Computed values

1. bare (111)-oriented aluminum surface, ordered monolayer of the phosphonic acid C8H19O3P (R-PO(OH)2 → RPO3* + H2, R = octyl), 3.63 × 10¹⁴ molecules/cm², 1 per cell: BEEF-vdW on rev-vdW-DF2 geometries (remark: not checked against measurements) work function of the uncoated surface 4.28 eV
2. bare (100)-oriented copper surface, ordered monolayer of the alcohol C8H18O (R-OH → RO* + ½ H2, R = octyl), 3.94 × 10¹⁴ molecules/cm², 1 per cell: optB88-vdW on rev-vdW-DF2 geometries (remark: not checked against measurements; noisy by about 0.05 eV) work function of the uncoated surface 4.82 eV